DFT results

According to EAM (force field), the Ti-Ag compound Ti2Ag (I4/mmm, No. 139) (+2% strain applied along the [100] axis) has a strain energy of 1.933 meV atom⁻¹ and an applied uniaxial stress (σ > 0 for tension) of 1.539 GPa. According to r²SCAN+rVV10, indium gallium fluoride (In2GaF5) (I4mm, No. 107) (uniaxial [110] strain of +2%, laterally clamped) has a strain energy of 0.483 meV atom⁻¹ and an applied uniaxial stress (σ > 0 for tension) of 0.403 GPa. According to MS2, scandium indium nitride (ScIn2N3) (P-3m1, No. 164) (under biaxial strain of -1% in the (0001) plane) has a strain energy of 3.637 meV atom⁻¹ and a mean in-plane stress (negative in compression) of -4.205 GPa. At the optB88-vdW level, SnGeSiO6 (P312) (-4.5% biaxial strain in the (0001) plane, other dimensions held) shows a strain energy of 83.64 meV atom⁻¹ and a mean in-plane stress (negative in compression) of -32.65 GPa. At the DFT (LDA) level, lithium vanadium telluride (LiVTe2) (P63/mmc, No. 194) (ε_biax = +2% in the (0001) plane, all other strains zero) shows a strain energy of 7.434 meV atom⁻¹ and a mean in-plane stress (negative in compression) of 2.840 GPa. According to EAM (force field), the Fe-Pt-Ni compound FePt2Ni (P4/mmm, No. 123) (under biaxial strain of +0.5% in the (001) plane) has a strain energy of 0.225 meV atom⁻¹ and a mean in-plane stress (negative in compression) of 0.553 GPa. At the DFT-PBEsol level, strontium silver lead chloride (SrAg2PbCl6) (R-3, No. 148) (-0.75% strain applied along the [1-100] axis) shows a strain energy of 0.084 meV atom⁻¹ and an applied uniaxial stress (σ > 0 for tension) of -0.128 GPa. According to r²SCAN+rVV10, Sn2O3 (R-3) (+2.4% biaxial strain in the (0001) plane, other dimensions held) has a strain energy of 12.29 meV atom⁻¹ and a mean in-plane stress (negative in compression) of 4.671 GPa. At the r²SCAN+D3(BJ)-ATM level, tetragonal scheelite BiVO4 (I41/a) (+2% biaxial strain in the (001) plane, other dimensions held) shows a strain energy of 10.32 meV atom⁻¹ and a mean in-plane stress (negative in compression) of 6.239 GPa. At the SevenNet-l3i5 (machine-learned potential) level, WC-type NbN (P-6m2) (+3% shear strain between [11-20] and [1-100]) shows a strain energy of 4.517 meV atom⁻¹ and a shear component of the stress tensor of 4.342 GPa. According to PET-OMAD-S (machine-learned potential), TaW3 (Immm) (+2% biaxial strain in the (001) plane, other dimensions held) has a strain energy of 22.84 meV atom⁻¹ and a mean in-plane stress (negative in compression) of 10.90 GPa. According to PET-OMat-S (machine-learned potential), Ga4As2BiP (I-4, No. 82) (under biaxial strain of +0.8% in the (110) plane) has a strain energy of 1.283 meV atom⁻¹ and a mean in-plane stress (negative in compression) of 0.977 GPa.